Calculated properties

r2SCAN predicts that TlK$_{4}$F$_{5}$ (I4, No. 79) (remark: doubtful: the cell's symmetry or starting geometry may have kept it from a lower structure) has a mean electronic relative permittivity of 2.318.

PBEsol predicts that ordered AlP$_{0.25}$As$_{0.5}$Sb$_{0.25}$ (I-4, No. 82) (remark: doubtful) has a mean electronic relative permittivity of 10.04 and a long-wavelength refractive index (mean over directions) of 3.169.

PBEsol gives RbBrF$_{2}$ (P6$_{3}$/mmc, No. 194) ([0001]–[1-100] shear strain: +1.5%) a mean electronic relative permittivity of 2.174 and a long-wavelength refractive index (mean over directions) of 1.474.

PBEsol predicts that MgHfO3 (R-3) has a mean electronic relative permittivity of 4.016, a long-wavelength refractive index (mean over directions) of 2.004 and a birefringence (extraordinary less ordinary index) of -0.151.

PBEsol gives MgRbAsBr$_{6}$ (P312, No. 149) a mean electronic relative permittivity of 3.643, a long-wavelength refractive index (mean over directions) of 1.909 and a birefringence (extraordinary less ordinary index) of -0.243.

r²SCAN+D4 gives theta-Al2O3 (C2/m) (-2% biaxial strain in the (001) plane) a mean electronic relative permittivity of 2.973 and a long-wavelength refractive index (mean over directions) of 1.724. As measured, unstrained Al2O3 (phase not stated) has an electronic permittivity of 3.1 (square of refractive index). As measured, unstrained Al2O3 (sapphire, R-3c) has a refractive index of 1.76 (birefringent).

PBEsol predicts that BiRbSeTe (R3m, No. 160) (remark: doubtful) has a mean electronic relative permittivity of 10.57, a mean lattice thermal conductivity at 300 K of 1.494 W/(m K), a lattice thermal conductivity across the c axis at 300 K of 1.633 W/(m K), a lattice thermal conductivity along the c axis at 300 K of 1.216 W/(m K), a mean lattice thermal conductivity at 300 K with a single isotope of each element of 1.499 W/(m K) and a long-wavelength refractive index (mean over directions) of 3.251.

r2SCAN predicts that Zn$_{4}$Mg$_{2}$Se$_{5}$Te (P3, No. 143) has a mean electronic relative permittivity of 5.768, a long-wavelength refractive index (mean over directions) of 2.402 and a birefringence (extraordinary less ordinary index) of -0.007.

PBEsol gives ordered Mg$_{0.2}$Cd$_{0.8}$Te (I-4, No. 82) (remark: doubtful) a mean electronic relative permittivity of 8.008, a mean lattice thermal conductivity at 300 K of 4.250 W/(m K), a lattice thermal conductivity across the c axis at 300 K of 4.369 W/(m K), a lattice thermal conductivity along the c axis at 300 K of 4.011 W/(m K), a mean lattice thermal conductivity at 300 K with a single isotope of each element of 4.306 W/(m K) and a long-wavelength refractive index (mean over directions) of 2.830.

EV93 predicts that ordered Ba$_{0.5}$Sr$_{0.5}$In$_{2}$O$_{4}$ (P-31m, No. 162) has a mean electronic relative permittivity of 3.726 and a long-wavelength refractive index (mean over directions) of 1.930.

HLE16 gives Ca$_{2}$BaSeO$_{6}$ (R-3, No. 148) (+2% (0001) biaxial strain) a mean electronic relative permittivity of 3.309, a long-wavelength refractive index (mean over directions) of 1.819 and a birefringence (extraordinary less ordinary index) of 0.005.

r2SCAN gives ordered RbSbS$_{0.5}$Te$_{0.5}$Se (P1, No. 1) a mean electronic relative permittivity of 5.607 and a long-wavelength refractive index (mean over directions) of 2.368.

r2SCAN gives CdSrC$_{2}$N$_{4}$ (Cmcm, No. 63) a mean electronic relative permittivity of 3.308 and a long-wavelength refractive index (mean over directions) of 1.819.

r2SCAN gives ordered Sc$_{2}$Se$_{2.5}$S$_{0.5}$ (Fdd2, No. 43) (remark: doubtful) a mean electronic relative permittivity of 8.220 and a long-wavelength refractive index (mean over directions) of 2.867.

r2SCAN gives ScPOTeSe$_{2}$ (P1, No. 1) (remark: doubtful) a mean electronic relative permittivity of 7.058 and a long-wavelength refractive index (mean over directions) of 2.657.

PBEsol predicts that SiGe2S6 (Fdd2) has a mean electronic relative permittivity of 4.638 and a long-wavelength refractive index (mean over directions) of 2.154.